Simulation summary

crystal	case	functional	remark	depth of the projectile (at 27.8 fs) [Å]	depth of the projectile (at 33 fs) [Å]	depth of the projectile (at 60.3 fs) [Å]	depth of the projectile (at 103.3 fs) [Å]	depth of the projectile (at 187.6 fs) [Å]	depth of the projectile (at 269.8 fs) [Å]
amorphous SiO2 with Si-CH3 at a density of 4.1 nm⁻²	one impact of a neutral 50 eV Ar atom, incident along the surface normal, path 0.98 Å from H at 1.2 Å above the top and 1.54 Å from H at 1.4 Å above the top, substrate at 0 K, depths relative to the highest host atom, positive downward	r2SCAN molecular dynamics	the slab is thin for this impact; one trajectory, not a mean; a learned potential made the glass	-0.21	0.39	3.00	5.70	7.93	10.86